According to DFT (PBEsol), the (110) surface of Ni2CuZn in Fm-3m (4.0 Å film) has a work function φ of 4.9 eV.

According to DFT (PBEsol), a sheet of Ga2PBr has a work function φ of 5.4 eV.

At the r2SCAN+rVV10 level, LaPd$_2$Sb$_2$(100) in P4/nmm (film 9.3 angstroms in thickness) shows a work function φ of 4.3 eV.

According to vdW-DF-C09, the (100) surface of ZrCuSn2 in P4/nmm (4.1 Å film) has a work function φ of 4.1 eV.

At the DFT (PBEsol) level, RuCoGeSi(001) in P2$_1$ (film 14.1 angstroms in thickness) shows a work function φ of 4.7 eV.

At the DFT (PBE) level, the (001) surface of Cu in Fm-3m (10.9 Å film) shows a work function φ of 4.5 eV. When it is measured, the work function is 4.59 eV (fcc, single crystal, (001) face).

According to vdW-DF-C09, a 2D slab of yttrium monochloride in R$\bar{3}$m (2 monolayers) has a work function φ of 4.7 eV.

At the DFT (PBEsol) level, FeB-type titanium monosilicide(010) (film 3.6 angstroms in thickness) shows a work function φ of 4.3 eV.

At the DFT (PBE) level, the (10-10) surface of RuNi in R-3m (4.5 Å film) shows a work function φ of 4.7 eV.

At the DFT (PBE) level, Ta substituting for Nb in a sheet of Nb2CS2 (1 in 14) shows a work function φ of 5.5 eV.

At the DFT-LDA level, a (111)-oriented film of ScPt$_3$ (≈9 Å thick, Sc → Zn substitution at the outermost Sc sites) shows a work function φ of 5.4 eV.

According to rVV10, cobalt monoboride(100) in Pnma (film 10.2 angstroms in thickness) has a work function φ of 4.7 eV.